Relaxed structures from a DFT study of an adlayer of CO on Al/Cu-terminated θ-CuAl2(101)

They can include metastable forms and reference structures, such as a clean host or a free molecule. Learned potentials proposed many of the starting structures, and made any amorphous part.

A slab (Al48C21Cu24O21), relaxed in rev-vdW-DF2 with the first 30 atoms held:
114
Lattice="12.0884 0 0 -3.0221 11.6434 0 0 0 25" pbc="T T F"
Al 3.979 2.763 6
Al 10.023 2.763 6
Al 0.957 6.644 6
Al 7.001 6.644 6
Al -2.065 10.525 6
Al 3.979 10.525 6
Cu 0 1.254 6.348
Cu 6.044 1.254 6.348
Cu 3.022 5.135 6.348
Cu 9.066 5.135 6.348
Cu 0 9.016 6.348
Cu 6.044 9.016 6.348
Al 0.957 3.626 6.696
Al 7.001 3.626 6.696
Al 3.979 7.507 6.696
Al 10.023 7.507 6.696
Al 0.957 11.388 6.696
Al 7.001 11.388 6.696
Al 2.065 1.235 7.896
Al 8.11 1.235 7.896
Al -0.957 5.116 7.896
Al 5.088 5.116 7.896
Al 2.065 8.997 7.896
Al 8.11 8.997 7.896
Cu 3.022 3.607 8.244
Cu 9.066 3.607 8.244
Cu 0 7.488 8.244
Cu 6.044 7.488 8.244
Cu 3.022 11.369 8.244
Cu 9.066 11.369 8.244
Al 8.137 6.007 8.517
Al 11.104 2.039 8.559
Al 5.016 2.062 8.57
Al 2.04 5.997 8.565
Al 5.017 9.841 8.563
Al -1.01 9.856 8.602
Al 0.973 3.62 9.694
Al 6.983 3.554 9.654
Al 3.993 7.431 9.747
Al 6.952 11.32 9.722
Al 10.077 7.47 9.835
Al 0.889 11.382 9.774
Cu 6.067 5.888 10.119
Cu 8.99 2.023 10.195
Cu 2.973 2.1 10.173
Cu 2.851 9.859 10.198
Al 10.391 4.102 10.269
Cu 0.084 5.95 10.254
Cu 8.97 9.801 10.293
Al 1.01 0.506 10.417
Al 6.943 0.606 10.398
Al 4.116 4.401 10.426
Al 7.013 8.182 10.387
Al 0.853 8.308 10.577
Al 8.329 5.7 11.34
Al 4.994 9.806 11.412
C 7.781 11.366 11.601
O 11.784 0.829 11.699
C 1.769 11.412 11.668
O 5.721 0.891 11.759
Cu 3.115 8.186 11.94
Cu 6.385 4.278 11.974
Cu 8.902 7.973 12.028
Cu 8.889 0.444 12.086
Cu 2.901 0.513 12.114
Al 1.855 6.074 12.116
Al -1.398 10.02 12.083
Cu 0.008 4.299 12.19
C 9.942 4.657 12.183
Al 10.729 2.205 12.289
Al 4.785 2.415 12.291
Al 2.004 2.923 12.255
C 3.436 4.89 12.278
C 6.437 8.643 12.335
C 0.126 8.809 12.458
Al 4.798 6.341 12.607
Al 7.998 2.696 12.688
Al -1.372 6.45 12.688
Al 1.536 10.047 13.046
O 9.558 3.588 13.094
O 3.427 3.685 13.124
O 5.915 7.657 13.102
Al 7.696 10.038 13.059
O -0.242 7.715 13.257
C 7.792 0.005 13.49
C 2.062 1.296 13.687
C 6.747 4.967 13.654
C 3.159 8.898 13.769
C 8.602 8.09 13.916
C 0.396 4.183 14.05
C -2.455 10.306 13.982
C 1.583 6.553 14.093
O 3.877 11.522 14.244
C 10.966 1.607 14.268
C 4.947 2.01 14.324
O 7.289 5.097 14.688
C 10.489 5.847 14.742
C 4.509 5.986 14.733
C 7.937 2.455 14.831
O 3.747 8.722 14.78
C 6.748 10.461 14.827
O 1.902 1.268 14.851
C 1.068 10.675 14.923
O 8.396 7.706 15.002
O 0.774 3.878 15.107
O -2 10.301 15.074
O 1.593 6.778 15.223
O 11.054 1.55 15.408
O 4.863 2.08 15.464
O 4.313 5.514 15.748
O 10.24 5.47 15.784
O 7.889 2.199 15.94
O 6.533 10.396 15.951
O 0.939 10.808 16.048

A slab (Al48C21Cu24O21), relaxed in rev-vdW-DF2 with the first 30 atoms held:
114
Lattice="12.0884 0 0 -3.0221 11.6434 0 0 0 25" pbc="T T F"
Al 3.979 2.763 6
Al 10.023 2.763 6
Al 0.957 6.644 6
Al 7.001 6.644 6
Al -2.065 10.525 6
Al 3.979 10.525 6
Cu 0 1.254 6.348
Cu 6.044 1.254 6.348
Cu 3.022 5.135 6.348
Cu 9.066 5.135 6.348
Cu 0 9.016 6.348
Cu 6.044 9.016 6.348
Al 0.957 3.626 6.696
Al 7.001 3.626 6.696
Al 3.979 7.507 6.696
Al 10.023 7.507 6.696
Al 0.957 11.388 6.696
Al 7.001 11.388 6.696
Al 2.065 1.235 7.896
Al 8.11 1.235 7.896
Al -0.957 5.116 7.896
Al 5.088 5.116 7.896
Al 2.065 8.997 7.896
Al 8.11 8.997 7.896
Cu 3.022 3.607 8.244
Cu 9.066 3.607 8.244
Cu 0 7.488 8.244
Cu 6.044 7.488 8.244
Cu 3.022 11.369 8.244
Cu 9.066 11.369 8.244
Al 8.135 6.008 8.525
Al 5.028 9.861 8.546
Al 5.069 2.117 8.567
Al 11.161 2.1 8.572
Al 2.035 5.996 8.576
Al -1.011 9.823 8.599
Al 7.023 3.566 9.726
Al 7.032 11.286 9.736
Al 0.896 11.405 9.679
Al 3.981 7.465 9.754
Al 0.99 3.616 9.854
Al 10.075 7.45 9.872
Cu 6.038 5.912 10.126
Cu 9.102 2.011 10.159
Cu 2.995 2.154 10.178
Cu 9.047 9.73 10.229
Cu 2.886 9.892 10.188
Al 1.071 0.384 10.271
Al 10.312 4.193 10.349
Cu 0.06 5.976 10.291
Al 7.004 8.239 10.34
Al 6.977 0.61 10.44
Al 4.044 4.476 10.448
Al 0.875 8.35 10.593
Al 8.255 5.841 11.337
Al 5.073 9.878 11.456
C 1.707 11.473 11.588
O 5.673 0.947 11.73
Al 11.152 1.904 11.892
Cu 3.169 8.258 11.941
Cu 9.036 0.434 11.983
Cu 2.858 0.482 11.98
Cu 6.291 4.355 12.002
Al 1.85 6.156 12.106
C 0.756 0.733 12.247
Al 4.635 2.427 12.243
Cu -0.013 4.29 12.208
Cu 8.729 8.178 12.151
Al 8.109 2.784 12.34
C 9.811 4.727 12.288
C 3.359 4.91 12.326
C 6.53 8.632 12.327
C 0.077 8.914 12.404
Al -1.592 10.021 12.491
Al 1.798 2.577 12.634
Al 4.751 6.426 12.596
Al -1.346 6.48 12.611
Al 7.621 10.429 12.659
Al 1.52 10.128 12.976
O 3.248 3.687 13.082
O 5.952 7.711 13.114
O -2.818 11.315 13.124
O 9.32 3.806 13.198
O -0.31 7.819 13.212
C 7.927 1.065 13.525
C 3.301 9.224 13.66
C 6.657 4.698 13.772
C 10.868 2.009 13.945
C 0.403 4.442 14.045
C 1.599 6.838 14.041
C 8.574 7.798 13.972
C 4.968 2.191 14.266
O 7.446 0.606 14.496
C 1.891 1.766 14.562
O 3.95 9.205 14.649
C 10.509 5.958 14.684
C 4.432 6.056 14.7
C -1.472 9.579 14.655
C 7.056 10.48 14.658
C 1.214 10.981 14.781
O 7.035 4.756 14.868
O 8.11 7.617 15.015
O 10.753 1.921 15.085
O 0.783 4.244 15.13
O 1.638 7.178 15.141
O 5.112 2.373 15.388
O 1.71 1.208 15.546
O 4.08 5.547 15.654
O 10.189 5.567 15.707
O 6.504 10.528 15.653
O -1.371 9.486 15.789
O 1.234 11.163 15.916
C 8.292 2.834 17.008
O 8.389 3.508 17.915

A slab (Al48C21Cu24O21), relaxed in rev-vdW-DF2 with the first 30 atoms held:
114
Lattice="12.0884 0 0 -3.0221 11.6434 0 0 0 25" pbc="T T F"
Al 3.979 2.763 6
Al 10.023 2.763 6
Al 0.957 6.644 6
Al 7.001 6.644 6
Al -2.065 10.525 6
Al 3.979 10.525 6
Cu 0 1.254 6.348
Cu 6.044 1.254 6.348
Cu 3.022 5.135 6.348
Cu 9.066 5.135 6.348
Cu 0 9.016 6.348
Cu 6.044 9.016 6.348
Al 0.957 3.626 6.696
Al 7.001 3.626 6.696
Al 3.979 7.507 6.696
Al 10.023 7.507 6.696
Al 0.957 11.388 6.696
Al 7.001 11.388 6.696
Al 2.065 1.235 7.896
Al 8.11 1.235 7.896
Al -0.957 5.116 7.896
Al 5.088 5.116 7.896
Al 2.065 8.997 7.896
Al 8.11 8.997 7.896
Cu 3.022 3.607 8.244
Cu 9.066 3.607 8.244
Cu 0 7.488 8.244
Cu 6.044 7.488 8.244
Cu 3.022 11.369 8.244
Cu 9.066 11.369 8.244
Al 8.135 6.008 8.524
Al 5.027 9.861 8.546
Al 5.069 2.117 8.567
Al 11.161 2.1 8.572
Al 2.036 5.996 8.576
Al -1.011 9.822 8.599
Al 7.023 3.565 9.726
Al 7.032 11.286 9.736
Al 0.895 11.406 9.678
Al 3.981 7.465 9.755
Al 0.99 3.616 9.854
Al 10.076 7.45 9.872
Cu 6.038 5.912 10.125
Cu 9.103 2.011 10.159
Cu 2.995 2.154 10.178
Cu 9.047 9.73 10.229
Cu 2.885 9.893 10.189
Al 1.07 0.385 10.271
Al 10.313 4.192 10.349
Cu 0.06 5.976 10.291
Al 7.005 8.239 10.34
Al 6.978 0.61 10.44
Al 4.044 4.476 10.448
Al 0.876 8.349 10.594
Al 8.256 5.84 11.336
Al 5.073 9.877 11.456
C 1.708 11.47 11.585
O 5.673 0.945 11.729
Al 11.152 1.905 11.895
Cu 3.17 8.258 11.942
Cu 9.036 0.434 11.985
Cu 2.858 0.481 11.979
Cu 6.291 4.355 12
Al 1.851 6.156 12.106
C 0.756 0.732 12.248
Al 4.636 2.426 12.241
Cu -0.012 4.29 12.208
Cu 8.73 8.177 12.151
Al 8.109 2.783 12.34
C 9.812 4.726 12.287
C 3.36 4.909 12.326
C 6.531 8.631 12.327
C 0.077 8.912 12.405
Al -1.592 10.02 12.491
Al 1.799 2.576 12.634
Al 4.752 6.426 12.596
Al -1.346 6.479 12.612
Al 7.621 10.428 12.659
Al 1.519 10.127 12.976
O 3.249 3.686 13.081
O 5.953 7.71 13.114
O -2.818 11.314 13.124
O 9.321 3.806 13.196
O -0.31 7.818 13.213
C 7.934 1.066 13.528
C 3.303 9.227 13.659
C 6.657 4.696 13.771
C 10.873 2.006 13.95
C 0.405 4.442 14.045
C 1.602 6.839 14.04
C 8.575 7.798 13.972
C 4.971 2.19 14.262
O 7.46 0.615 14.508
C 1.895 1.766 14.563
O 3.953 9.211 14.647
C 10.505 5.953 14.686
C 4.434 6.054 14.7
C -1.471 9.579 14.656
C 7.059 10.478 14.659
C 1.215 10.983 14.779
O 7.035 4.753 14.867
O 8.111 7.616 15.014
O 10.761 1.915 15.089
O 0.786 4.245 15.13
O 1.642 7.179 15.141
O 5.12 2.371 15.384
O 1.716 1.209 15.547
O 4.081 5.543 15.654
O 10.183 5.558 15.706
O 6.509 10.526 15.655
O -1.369 9.486 15.789
O 1.237 11.165 15.914
C 8.204 2.814 17.027
O 7.814 3.333 17.957

A slab (Al48C21Cu24O21), relaxed in rev-vdW-DF2 with the first 30 atoms held:
114
Lattice="12.0884 0 0 -3.0221 11.6434 0 0 0 25" pbc="T T F"
Al 3.979 2.763 6
Al 10.023 2.763 6
Al 0.957 6.644 6
Al 7.001 6.644 6
Al -2.065 10.525 6
Al 3.979 10.525 6
Cu 0 1.254 6.348
Cu 6.044 1.254 6.348
Cu 3.022 5.135 6.348
Cu 9.066 5.135 6.348
Cu 0 9.016 6.348
Cu 6.044 9.016 6.348
Al 0.957 3.626 6.696
Al 7.001 3.626 6.696
Al 3.979 7.507 6.696
Al 10.023 7.507 6.696
Al 0.957 11.388 6.696
Al 7.001 11.388 6.696
Al 2.065 1.235 7.896
Al 8.11 1.235 7.896
Al -0.957 5.116 7.896
Al 5.088 5.116 7.896
Al 2.065 8.997 7.896
Al 8.11 8.997 7.896
Cu 3.022 3.607 8.244
Cu 9.066 3.607 8.244
Cu 0 7.488 8.244
Cu 6.044 7.488 8.244
Cu 3.022 11.369 8.244
Cu 9.066 11.369 8.244
Al 5.026 2.084 8.532
Al 8.123 6.004 8.549
Al 5.021 9.849 8.531
Al 11.134 2.11 8.582
Al 2.024 5.962 8.587
Al -1.029 9.794 8.606
Al 7.007 3.594 9.601
Al 3.968 7.442 9.669
Al 6.972 11.342 9.679
Al 0.87 11.392 9.683
Al 0.978 3.597 9.874
Al 10.082 7.443 9.893
Cu 9.061 2.041 10.239
Cu 2.98 2.116 10.158
Cu 6.029 5.896 10.212
Cu 9.001 9.746 10.236
Cu 2.806 9.922 10.202
Al 1.075 0.36 10.262
Cu 0.042 5.942 10.267
Al 6.878 0.814 10.406
Al 10.264 4.216 10.367
Al 7.132 8.152 10.355
Al 4.067 4.363 10.46
Al 0.897 8.288 10.618
Al 4.942 10.041 11.302
Al 8.231 5.803 11.439
C 4.998 7.337 11.508
C 1.697 11.408 11.615
O 5.878 8.518 11.68
O 5.648 0.893 11.781
Al 11.167 1.915 11.871
Cu 6.377 4.061 11.905
Cu 3.138 8.146 11.877
Cu 2.856 0.425 11.957
Cu 9.055 0.41 12.035
Al 1.804 6.053 12.138
Cu 8.842 8.187 12.148
C 0.807 0.744 12.228
Cu -0.067 4.315 12.231
Al 4.596 2.356 12.285
C 3.341 4.834 12.322
C 9.852 4.768 12.317
C 0.183 8.82 12.468
Al 7.859 10.54 12.501
Al 1.746 2.544 12.641
Al -1.489 9.91 12.629
Al -1.417 6.575 12.692
Al 8.096 2.719 12.819
Al 4.815 5.988 12.895
Al 1.57 10.073 13.027
O 3.207 3.581 13.076
O -2.668 11.325 13.147
O 9.39 3.87 13.261
O -0.141 7.706 13.279
C 7.893 0.471 13.478
C 6.454 4.89 13.634
C 3.296 9.15 13.61
C 7.974 7.867 13.729
C 10.947 1.927 13.925
C 0.305 4.435 14.071
C 1.697 6.683 14.093
C 4.878 2.095 14.316
O 7.216 0.145 14.382
C 7.159 10.437 14.444
O 4.088 8.992 14.485
C 1.861 1.78 14.597
O 6.935 4.818 14.736
C 10.223 6.165 14.744
C -1.578 9.41 14.702
O 7.524 7.598 14.768
C 1.07 10.874 14.82
C 4.625 6.524 14.913
O 10.847 1.808 15.068
C 7.942 2.779 15.06
O 0.463 4.267 15.211
O 1.776 6.995 15.202
O 5.006 2.289 15.44
O 6.638 10.415 15.462
O 1.7 1.281 15.614
O 9.776 5.911 15.758
O -1.7 9.208 15.821
O 4.763 6.436 16.038
O 0.999 11.037 15.958
O 8.107 2.59 16.168

A slab (Al48C22Cu24O22), relaxed in rev-vdW-DF2 with the first 30 atoms held:
116
Lattice="12.0884 0 0 -3.0221 11.6434 0 0 0 25" pbc="T T F"
Al 3.979 2.763 6
Al 10.023 2.763 6
Al 0.957 6.644 6
Al 7.001 6.644 6
Al -2.065 10.525 6
Al 3.979 10.525 6
Cu 0 1.254 6.348
Cu 6.044 1.254 6.348
Cu 3.022 5.135 6.348
Cu 9.066 5.135 6.348
Cu 0 9.016 6.348
Cu 6.044 9.016 6.348
Al 0.957 3.626 6.696
Al 7.001 3.626 6.696
Al 3.979 7.507 6.696
Al 10.023 7.507 6.696
Al 0.957 11.388 6.696
Al 7.001 11.388 6.696
Al 2.065 1.235 7.896
Al 8.11 1.235 7.896
Al -0.957 5.116 7.896
Al 5.088 5.116 7.896
Al 2.065 8.997 7.896
Al 8.11 8.997 7.896
Cu 3.022 3.607 8.244
Cu 9.066 3.607 8.244
Cu 0 7.488 8.244
Cu 6.044 7.488 8.244
Cu 3.022 11.369 8.244
Cu 9.066 11.369 8.244
Al 5.067 2.1 8.549
Al 11.111 2.082 8.571
Al 2.047 5.97 8.563
Al 8.09 6.005 8.551
Al -1.018 9.821 8.572
Al 5.016 9.851 8.598
Al 0.868 11.393 9.611
Al 7.035 3.591 9.655
Al 7.024 11.309 9.731
Al 0.956 3.553 9.836
Al 3.911 7.482 9.767
Al 10.05 7.469 9.81
Cu -0.041 5.9 10.128
Cu 9.097 1.996 10.22
Cu 2.978 2.088 10.166
Cu 6 5.981 10.229
Cu 9.055 9.791 10.199
Al 1.066 0.406 10.327
Cu 2.916 9.839 10.283
Al 10.209 4.224 10.361
Al 4.166 4.275 10.434
Al 7.032 8.351 10.372
Al 7.07 0.513 10.456
Al 0.874 8.265 10.518
Al 8.209 5.911 11.417
C 1.69 11.441 11.443
Al 1.928 5.846 11.536
C 4.959 7.353 11.565
O 5.695 0.882 11.657
O 5.775 8.572 11.698
Cu 6.308 4.178 11.913
Al 11.121 1.94 11.959
Cu 8.86 8.202 12.016
Cu 9.08 0.384 12.08
Cu 2.879 0.497 12.115
Cu 3.054 7.988 12.136
Al 4.745 10.002 12.14
Cu -0.08 4.377 12.162
C 0.744 0.793 12.296
Al 4.659 2.321 12.264
C 3.38 4.786 12.349
C 9.791 4.8 12.303
Al 8.136 2.787 12.379
C 0.174 8.807 12.369
Al -1.486 9.938 12.513
Al -1.499 6.626 12.702
Al 1.747 9.977 12.728
Al 1.636 2.599 12.753
Al 4.803 5.994 12.955
Al 7.722 10.619 13.019
O 3.194 3.543 13.062
O 9.301 3.879 13.22
O -0.144 7.706 13.167
O -2.662 11.303 13.161
C 7.765 8.535 13.573
C 8.1 1.204 13.699
C 6.449 4.866 13.723
C 0.496 5.049 13.809
C 2.493 7.791 13.92
C 10.831 2.262 13.992
C 3.209 0.166 14.1
C 4.729 9.678 14.172
C 5.154 2.144 14.254
O 7.187 7.91 14.409
C 1.584 10.912 14.493
C -1.393 9.376 14.615
O 7.013 4.705 14.75
C 9.938 6.392 14.697
O 7.923 0.915 14.826
C 1.521 2.518 14.897
O 0.821 5.302 14.891
C 4.651 6.526 14.906
O 2.51 0.486 15.036
O 2.053 7.814 14.989
O 10.693 2.283 15.135
C 7.514 10.899 15.126
O 4.559 9.737 15.306
O 5.345 2.338 15.366
O 1.94 10.884 15.631
O 9.354 6.276 15.663
O -1.315 9.188 15.737
O 1.392 2.776 15.997
O 4.775 6.55 16.042
O 7.215 10.747 16.214
O 8.936 3.611 17.371
C 7.896 3.194 17.549

A slab (Al48C22Cu24O22), relaxed in rev-vdW-DF2 with the first 30 atoms held:
116
Lattice="12.0884 0 0 -3.0221 11.6434 0 0 0 25" pbc="T T F"
Al 3.979 2.763 6
Al 10.023 2.763 6
Al 0.957 6.644 6
Al 7.001 6.644 6
Al -2.065 10.525 6
Al 3.979 10.525 6
Cu 0 1.254 6.348
Cu 6.044 1.254 6.348
Cu 3.022 5.135 6.348
Cu 9.066 5.135 6.348
Cu 0 9.016 6.348
Cu 6.044 9.016 6.348
Al 0.957 3.626 6.696
Al 7.001 3.626 6.696
Al 3.979 7.507 6.696
Al 10.023 7.507 6.696
Al 0.957 11.388 6.696
Al 7.001 11.388 6.696
Al 2.065 1.235 7.896
Al 8.11 1.235 7.896
Al -0.957 5.116 7.896
Al 5.088 5.116 7.896
Al 2.065 8.997 7.896
Al 8.11 8.997 7.896
Cu 3.022 3.607 8.244
Cu 9.066 3.607 8.244
Cu 0 7.488 8.244
Cu 6.044 7.488 8.244
Cu 3.022 11.369 8.244
Cu 9.066 11.369 8.244
Al 5.043 2.104 8.529
Al 5.029 9.851 8.525
Al 11.14 2.115 8.565
Al 2.049 5.979 8.583
Al 8.132 6.01 8.552
Al -1.017 9.81 8.594
Al 7.01 3.613 9.611
Al 3.952 7.491 9.7
Al 0.862 11.415 9.666
Al 6.969 11.354 9.675
Al 0.996 3.573 9.876
Al 10.109 7.458 9.89
Cu 9.079 2.044 10.228
Cu 3.018 2.098 10.173
Cu 0.07 5.913 10.211
Cu 5.97 5.901 10.221
Cu 8.985 9.76 10.158
Cu 2.836 9.922 10.208
Al 1.133 0.35 10.306
Al 6.867 0.841 10.418
Al 10.263 4.228 10.363
Al 7.15 8.136 10.355
Al 3.918 4.442 10.528
Al 0.889 8.305 10.578
Al 4.992 10.055 11.263
Al 8.216 5.802 11.419
C 4.991 7.357 11.536
C 1.746 11.363 11.503
O 5.905 8.522 11.686
O 5.637 0.887 11.786
Al 11.193 1.917 11.904
Cu 6.321 4.092 11.9
Cu 9.08 0.43 12.028
Cu 3.146 8.159 11.958
Cu 2.905 0.472 12.12
Cu -0.041 4.277 12.147
Cu 8.951 8.209 12.065
C 0.78 0.754 12.238
Al 4.56 2.385 12.303
C 9.843 4.771 12.321
C 3.17 4.898 12.4
C 0.112 8.78 12.413
Al 7.942 10.519 12.413
Al 1.658 6.242 12.52
Al -1.417 6.574 12.641
Al 8.08 2.737 12.773
Al 4.731 5.997 12.914
Al 1.657 9.968 12.874
Al 1.682 2.451 13.076
O 3.118 3.61 13.099
O 0.109 7.442 13.083
O -2.644 11.265 13.147
Al -1.221 10.05 13.197
O 9.362 3.883 13.255
C 7.935 0.377 13.467
C 7.953 7.879 13.556
C 6.375 4.845 13.652
C 3.355 9.018 13.691
C 10.897 1.834 13.959
C 0.174 4.439 13.998
C -0.059 11.504 14.167
C 4.885 2.139 14.336
O 7.272 0.089 14.383
C 7.188 10.377 14.356
O 7.278 7.567 14.454
C 1.788 6.55 14.62
C 10.075 6.334 14.675
O 3.92 8.999 14.721
C 1.171 10.882 14.655
O 6.845 4.746 14.751
C 4.62 6.482 14.946
C 1.802 1.843 15.041
C 7.93 2.721 15.021
O 10.758 1.685 15.089
O -0.073 4.359 15.13
O 2.272 0.518 15.201
C -1.445 9.375 15.153
O 6.694 10.352 15.386
O 5.026 2.231 15.464
O 9.537 6.072 15.642
O 1.722 6.826 15.727
O 1.636 10.864 15.779
O 1.481 2.408 16.054
O 8.1 2.534 16.126
O 4.769 6.346 16.065
O -1.243 9.078 16.234

A slab (Al48C22Cu24O22), relaxed in rev-vdW-DF2 with the first 30 atoms held:
116
Lattice="12.0884 0 0 -3.0221 11.6434 0 0 0 25" pbc="T T F"
Al 3.979 2.763 6
Al 10.023 2.763 6
Al 0.957 6.644 6
Al 7.001 6.644 6
Al -2.065 10.525 6
Al 3.979 10.525 6
Cu 0 1.254 6.348
Cu 6.044 1.254 6.348
Cu 3.022 5.135 6.348
Cu 9.066 5.135 6.348
Cu 0 9.016 6.348
Cu 6.044 9.016 6.348
Al 0.957 3.626 6.696
Al 7.001 3.626 6.696
Al 3.979 7.507 6.696
Al 10.023 7.507 6.696
Al 0.957 11.388 6.696
Al 7.001 11.388 6.696
Al 2.065 1.235 7.896
Al 8.11 1.235 7.896
Al -0.957 5.116 7.896
Al 5.088 5.116 7.896
Al 2.065 8.997 7.896
Al 8.11 8.997 7.896
Cu 3.022 3.607 8.244
Cu 9.066 3.607 8.244
Cu 0 7.488 8.244
Cu 6.044 7.488 8.244
Cu 3.022 11.369 8.244
Cu 9.066 11.369 8.244
Al 5.043 2.104 8.529
Al 5.03 9.852 8.526
Al 11.14 2.115 8.565
Al 2.051 5.98 8.583
Al 8.132 6.009 8.552
Al -1.016 9.81 8.594
Al 7.01 3.613 9.612
Al 3.954 7.492 9.701
Al 0.863 11.416 9.665
Al 6.97 11.355 9.674
Al 0.997 3.572 9.875
Al 10.111 7.457 9.89
Cu 9.079 2.046 10.228
Cu 3.02 2.099 10.173
Cu 0.072 5.913 10.211
Cu 5.973 5.901 10.221
Cu 8.987 9.76 10.157
Cu 2.838 9.923 10.208
Al 1.136 0.35 10.306
Al 6.87 0.841 10.418
Al 10.266 4.227 10.363
Al 7.154 8.136 10.356
Al 3.921 4.444 10.528
Al 0.893 8.304 10.576
Al 4.995 10.055 11.265
Al 8.22 5.802 11.42
C 4.996 7.358 11.536
C 1.749 11.365 11.501
O 5.91 8.524 11.687
O 5.64 0.889 11.786
Al 11.196 1.918 11.905
Cu 6.326 4.094 11.903
Cu 9.084 0.429 12.027
Cu 3.151 8.16 11.958
Cu 2.909 0.473 12.119
Cu -0.037 4.278 12.147
Cu 8.958 8.209 12.063
C 0.783 0.755 12.238
Al 4.563 2.387 12.303
C 9.848 4.771 12.322
C 3.175 4.901 12.402
C 0.116 8.78 12.411
Al 7.947 10.52 12.409
Al 1.662 6.244 12.521
Al -1.41 6.573 12.64
Al 8.083 2.737 12.778
Al 4.736 6 12.915
Al 1.659 9.969 12.87
Al 1.688 2.451 13.076
O 3.123 3.612 13.1
O 0.116 7.442 13.083
O -2.641 11.266 13.146
Al -1.217 10.05 13.196
O 9.367 3.883 13.256
C 7.944 0.392 13.473
C 7.97 7.876 13.561
C 6.379 4.848 13.653
C 3.355 9.026 13.69
C 10.904 1.831 13.961
C 0.179 4.435 13.997
C -0.055 11.503 14.166
C 4.893 2.142 14.335
C 7.189 10.372 14.349
O 7.292 0.099 14.396
O 7.304 7.565 14.466
C 1.797 6.542 14.622
C 10.09 6.331 14.677
O 3.917 9.01 14.722
C 1.176 10.883 14.653
O 6.847 4.752 14.753
C 4.64 6.506 14.944
C 1.812 1.844 15.041
C 7.941 2.734 15.03
O 10.768 1.676 15.091
O -0.066 4.352 15.13
O 2.276 0.518 15.2
C -1.44 9.376 15.153
O 6.693 10.342 15.377
O 5.04 2.233 15.462
O 9.556 6.068 15.647
O 1.74 6.809 15.732
O 1.645 10.867 15.775
O 1.499 2.413 16.055
O 8.127 2.557 16.134
O 4.795 6.382 16.064
O -1.238 9.081 16.235

A slab (Al48C22Cu24O22), relaxed in rev-vdW-DF2 with the first 30 atoms held:
116
Lattice="12.0884 0 0 -3.0221 11.6434 0 0 0 25" pbc="T T F"
Al 3.979 2.763 6
Al 10.023 2.763 6
Al 0.957 6.644 6
Al 7.001 6.644 6
Al -2.065 10.525 6
Al 3.979 10.525 6
Cu 0 1.254 6.348
Cu 6.044 1.254 6.348
Cu 3.022 5.135 6.348
Cu 9.066 5.135 6.348
Cu 0 9.016 6.348
Cu 6.044 9.016 6.348
Al 0.957 3.626 6.696
Al 7.001 3.626 6.696
Al 3.979 7.507 6.696
Al 10.023 7.507 6.696
Al 0.957 11.388 6.696
Al 7.001 11.388 6.696
Al 2.065 1.235 7.896
Al 8.11 1.235 7.896
Al -0.957 5.116 7.896
Al 5.088 5.116 7.896
Al 2.065 8.997 7.896
Al 8.11 8.997 7.896
Cu 3.022 3.607 8.244
Cu 9.066 3.607 8.244
Cu 0 7.488 8.244
Cu 6.044 7.488 8.244
Cu 3.022 11.369 8.244
Cu 9.066 11.369 8.244
Al 4.997 2.033 8.545
Al 11.092 2.09 8.589
Al 2.049 5.947 8.584
Al 8.11 6.012 8.57
Al -0.982 9.823 8.593
Al 5.026 9.844 8.597
Al 6.999 3.593 9.591
Al 3.97 7.458 9.724
Al 6.969 11.353 9.721
Al 0.951 3.533 9.845
Al 0.867 11.364 9.776
Al 10.072 7.435 9.871
Cu 2.956 2.043 10.214
Cu -0.005 5.876 10.176
Cu 6.073 5.922 10.25
Cu 9.008 9.811 10.161
Cu 2.899 9.889 10.194
Cu 9.038 2.055 10.275
Al 0.999 0.445 10.372
Al 6.996 0.656 10.416
Al 4.207 4.241 10.413
Al 10.16 4.269 10.387
Al 1.063 8.14 10.385
Al 7.117 8.241 10.361
C 4.965 7.331 11.559
Al -1.003 9.733 11.649
C 1.835 11.329 11.589
O 5.726 0.867 11.731
Al 8.112 5.877 11.71
O 5.848 8.525 11.683
Al 4.785 10.006 11.746
Al 1.884 5.812 11.781
Cu 6.389 3.981 11.91
Al 11.063 2.023 11.963
Cu 3.017 8.017 11.992
Cu 9.045 0.404 12.069
Cu 9.034 8.3 12.071
Cu 2.856 0.361 12.227
Cu -0.088 4.378 12.221
C 0.684 0.865 12.335
Al 4.626 2.269 12.269
C 3.48 4.768 12.274
C 9.796 4.828 12.332
C 0.596 8.606 12.378
Al 7.918 10.53 12.535
Al 1.71 2.61 12.622
Al -1.321 6.583 12.654
Al 8.12 2.708 12.928
Al 4.892 5.957 12.938
O 3.28 3.53 13.023
Al 1.82 10.025 13.031
O 0.086 0.009 13.242
C 7.823 7.214 13.246
O 0.055 7.647 13.188
O 9.4 3.91 13.299
C -2.014 9.231 13.491
C 3.727 9.398 13.515
C 2.073 6.738 13.636
C 8.206 0.469 13.726
C 6.428 4.74 13.663
C 10.939 1.983 14.07
C 0.146 4.707 14.059
C -0.271 11.611 14.135
C 5.02 1.928 14.289
O 7.312 7.555 14.269
O 4.413 9.004 14.445
C 7.369 10.089 14.614
C 10.127 6.402 14.7
O -2.06 9.211 14.672
O 7.861 0.17 14.807
C 1.825 2.516 14.789
O 6.823 4.684 14.806
O 2.244 6.865 14.782
C 4.812 6.638 14.967
C 1.847 10.467 14.97
O 10.891 1.937 15.217
C 7.994 2.882 15.161
O 0.325 4.794 15.201
O -0.816 11.513 15.151
O 5.172 2.098 15.415
O 9.617 6.153 15.683
O 7.021 10.241 15.682
O 1.985 2.638 15.908
O 4.965 6.613 16.091
O 2.175 10.452 16.072
O 8.234 2.785 16.268
